DFT results

formula, symmetry, case, method, subthreshold swing of the n-type transistor [mV per decade], drain-induced barrier lowering of the n-type transistor [mV/V], mobility of electrons along the channel [cm²/(V s)], rate at which polar phonons scatter the channel's electrons [per ps]
monoclinic Mg2In4Ge2AsP7, "Cm, No. 8", "carriers: electrons, level: amset, length: 16, thickness: 5, oxide: 1, gates: 2, supply: 0.7, off: -8", r²SCAN, 67, 43, 1660, 8.2